Calculated properties

Compound & Symmetry & Functional & Result \\
\hline
CaFe$_{3}$O(PO$_{4}$)$_{3}$ & P2$_{1}$/m & r2SCAN+U & Curie–Weiss temperature -354 K \\
Ca$_{3}$Au$_{2}$Pb$_{3}$ & P$\bar{6}$2m & r2SCAN & Au 5d orbital occupancy per atom 9.8; centre of gravity of the occupied Au 5d states with respect to the Fermi energy -4.83 eV; Pb 6s orbital occupancy per atom 1.8; centre of gravity of the occupied Pb 6s states with respect to the Fermi energy -8.55 eV; Pb 6p orbital occupancy per atom 3.1; centre of gravity of the occupied Pb 6p states with respect to the Fermi energy -2.10 eV \\
Cu$_{3}$MgTe$_{4}$ & P$\bar{4}$3m & r2SCAN & λ at the reflectance dip 510 nm; reflectance at the dip 5 % \\
Ca$_{2}$ZnAs$_{2}$ & Cmc2$_{1}$ & r2SCAN & energy separation ΔE to the next valence band 0.00 eV \\